First-principles data

ZnO (Immm, orthorhombic), point defect V(Zn) (q = 0), biaxial ε_∥ = -1% on (110), 32 atoms/cell by PBE => total spin moment per cell 1.929 Bohr magnetons, maximum local spin moment 0.083 Bohr magnetons